Computed values

r²SCAN gives Ti2Zn2InGa [P-6m2] a DOS near EF (about ±0.2 eV) of 0.302 states/eV per atom, a polarization-averaged intraband plasma energy of 1.708 eV, an intraband plasma frequency ωp (E ∥ ab) of 1.611 eV, an intraband plasma frequency ωp (E ∥ c) of 1.887 eV, a ρ0λ averaged over transport directions of 57.14 10⁻¹⁶ Ω m² and a resistivity–mean free path product in the basal plane of 61.17 10⁻¹⁶ Ω m².